DFT results

[PET-MAD-S 1.6 (machine-learned potential)] FrTl2TaO4 (I-42m): elastic constant C44 = 0.38 GPa, Poisson's ratio (Voigt–Reuss–Hill average) = 0.454
[DD-RSH-CAM] BeZnSe2 (I-42d), in the BeCdSe2 lattice: computed E_gap = 3.4 eV
[vdW-DF3-opt2] MgScSe2 (R-3m): volume = 20 Å3/atom
[PET-OMat-S (machine-learned potential)] L12 Mn3Ge, -2% (001) biaxial strain: volume = 12 Å3/atom